1. CaF5Zn (space group C2/c): PBEsol average distance from the Ca site to its 7 nearest neighbors 2.300 Å
2. Ag2CrInO4 (space group C2/m): N12 (remark: not the ground state; doubtful: it includes the strain energy of another functional's geometry) formation enthalpy -1.10 eV per atom
3. BaCuSn (space group P4/nmm): PBEsol elastic stiffness constant C33 47.19 GPa, elastic stiffness constant C44 7.05 GPa, unscreened plasma energy averaged over polarisation directions 3.285 eV, free-carrier plasma energy in the ab plane 3.952 eV, c-axis Drude plasma frequency 1.074 eV, ρ0λ averaged over transport directions 19.77 10⁻¹⁶ Ω m²
4. half-Heusler GeHfPt, uniaxially strained by +3.6% along [001], zero transverse strain: DD-PBE0 calculated min. direct gap 1.149 eV